Calculated properties

Compound, Theory, Remark, Distance to the nearest Pd atom (at the step's foot) [Å], Bader charge (at the step's foot) [e], Magnitude of its Hirshfeld spin moment (at the step's foot) [μB]
single W adatom at a close-packed step of Pd(100), DFT (PBEsol), "the adatom is metastable, as it's lower once it enters or rearranges the surface", 2.36, 1.03, 0.00